We ran DFT (r2SCAN) on Ba2Pt4Zn3In [P-4m2] and found that its barium 5p occupation number per atom is 6.0, its DOS-weighted average of E − E_F over occupied Ba 5p states is -13.34 eV, its platinum 5d occupation number per atom is 9.3, its DOS-weighted average of E − E_F over occupied Pt 5d states is -3.02 eV, its zinc 3d occupation number per atom is 10 and its DOS-weighted average of E − E_F over occupied Zn 3d states is -7.24 eV.
We ran DFT (r2SCAN) on Ba2AuZn6Ga [C2/m] and found that its barium 5p occupation number per atom is 6.0, its DOS-weighted average of E − E_F over occupied Ba 5p states is -14.11 eV, its gold 5d occupation number per atom is 9.8, its DOS-weighted average of E − E_F over occupied Au 5d states is -5.03 eV, its zinc 3d occupation number per atom is 10 and its DOS-weighted average of E − E_F over occupied Zn 3d states is -7.56 eV.